| Compound | Symmetry | Theory | Volume [Å³/atom] |
|---|---|---|---|
| orthorhombic Pb3CdSe4 (lead cadmium selenide) | Amm2 | rev-vdW-DF2 | 28 |